Compound & Symmetry & System & Theory & Energy of formation [eV per atom] & observed \\
\hline
rhombohedral N6 Si2 Ta2 Ti1 & R-3m & - & r²SCAN & -1.4 & - \\
tetragonal La1 O6 Sc2 Y1 & P42mc & - & r²SCAN & -3.8 & - \\
hexagonal Mn1 O3 Rh1 & P63/mmc & - & r2SCAN+U & -1.4 & - \\
MgZnS2 & Pmc21 & - & r2SCANh & -1.3 & - \\
monoclinic Mo1 O5 Zr1 & P21/c & - & r²SCAN & -2.8 & - \\
monoclinic Mg1 Se4 Y2 & C2/m & - & r2SCAN+rVV10 & -2.0 & - \\
tetragonal Au1 Tl1 Zr1 & P4/nmm & - & r²SCAN & -0.3 & - \\
monoclinic Ge1 Sb2 Se7 & P21/c & - & r2SCAN+rVV10 & -0.2 & - \\
tetragonal Ca1 Hg1 Te2 & P-421m & - & r2SCAN+rVV10 & -1.0 & - \\
monoclinic In1 Sb1 Sn3 & C2/m & - & r2SCAN+rVV10 & 0.0 & - \\
CaAg2Si & Cmcm & - & r²SCAN & -0.2 & - \\
monoclinic Au1 Bi1 Zn2 & P21/m & - & r2SCAN+rVV10 & -0.1 & - \\
Mo3B2N6 & Cmcm & no spin & r²SCAN & -0.6 & - \\
orthorhombic Mn3 Te4 & Cmmm & - & r²SCAN & -0.5 & - \\
FeSc2TaS6 & C2/m & - & r2SCAN+rVV10 & -1.5 & - \\
hexagonal B1 Si1 Y1 & P-6m2 & - & r²SCAN & -0.7 & - \\
monoclinic Mg1 Ru3 Sb3 & Pm & - & r2SCAN+rVV10 & -0.1 & - \\
rock-salt stannous selenide & Fm-3m & - & vdW-DF3-opt2 & -0.5 & SnSe (Pnma): formation enthalpy = -21.7 kcal/mol (298 K, hot-zone calorimetry) \\
La2Mn2ThP2O4 & I4/mmm & - & HSE06 & -2.7 & - \\
monoclinic Cr4 S5 Se1 & C2 & - & HSE06 & -1.0 & - \\
monoclinic Ba2 O3 Sn1 & P21/c & - & r²SCAN & -2.4 & - \\
monoclinic Mo1 S8 Ta3 & Cm & - & rev-vdW-DF2 & -1.1 & - \\
NaHgAs & P21/m & - & r2SCAN+rVV10 & -0.3 & - \\
senarmontite (antimony sesquioxide) & - & - & r²SCAN & -1.4 & formation enthalpy = -708.8 kJ/mol (cubic, 298 K) \\